First-principles data

crystal; space group; case; theory; remark; result; measured
WSSe; P3m1; sheet, 4 layers; MS2; doubtful; E_vac − E_CBM 3.45 eV; -
orthorhombic platinum monosilicide; Pnma; (100)-oriented surface, 11.2 Å slab; DFT-PBE; -; WF 4.98 eV; PtSi (Pnma): work function 5.4 eV (300 K)
hexagonal Cs2GeCS; P-6m2; (11-20)-oriented surface, 7.1 Å slab; PET-OMAD-S (machine-learned potential); -; surface energy γ -0.26 J/m²; -
orthorhombic MoPtNi; Imm2; neutral antisite Pt on the Ni sublattice (Pt(Ni)), 27-site supercell; RPBE; -; density of states within about 0.4 eV of the Fermi energy 0.660 states/eV per atom; -
monoclinic LaBr2Cl; Pm; Ca substitutional on La (Ca(La)) (next to 7 Br and 2 Cl), x_Ca = 25%; DFT-PBEsol; doubtful: the moment doesn't fit the electron count, so bands are partly filled on this k-mesh; "theoretical widest gap in the density of states around EF 3.228 eV; theoretical E_gap (HOMO-LUMO) 0.000 eV"; -
SnSi5; P3m1; (11-20) surface, 4.0 Å film, hydrogen-capped; PET-OMat-S (machine-learned potential); -; surface energy γ relative to the bulk crystal and gas-phase H2 0.053 J/m²; -
Bi3SbSe3Te3; -; 2D form; DFT-r2SCAN; -; conduction-band effective mass 0.12 m₀; -
orthorhombic CrNiTe2; Imm2; (010)-oriented surface, 17.1 Å slab; DFT-PBEsol; -; total magnetic moment per atom 0.83 μB per atom; -
monoclinic SnGeSi4O12; C2; -; DFT-PBE; -; conduction-band effective mass 0.66 m₀; -
InGaSSe; R3m; -; PBE+D3; -; conduction-band effective mass 0.12 m₀; -
hexagonal ZrScAg6; P-6m2; -; DFT-PBEsol; -; heat of formation -0.10 eV per atom; -
cubic cadmium(II) telluride; -; neutral Cd monovacancy (V(Cd)), 32-site supercell; DFT-HSE06; doubtful; net spin magnetisation per cell 2 Bohr magnetons; -